At the r2SCAN meta-GGA level, the (11-20) surface of Ba3Pd2 (space group R-3) shows an E_vac − E_F of 2.29 eV.
At the r2SCAN meta-GGA level, a (210) slab of AlCoSr2O6 (space group No. 225) shows an E_vac − E_F of 4.60 eV.